Computed values

La3Ni3Ge2, (001) film, about 8 Å thick (on the ordered crystal's own axes), with Sc for the outermost La by DFT-PBEsol → mean distance to the nearest neighbour 2.488 Å, height between the outermost atoms 5.065 Å, distance from a replaced site to the nearest atom of the rest of the film 2.865 Å
Pb₄Cd₂Se₅Te [No. 164], (101̄0) slab, 3.7 Å slab by DFT-HSE06 → mean distance to the nearest neighbour 2.694 Å, distance between the film's outermost nuclei 4.083 Å, shortest distance between two atoms 2.489 Å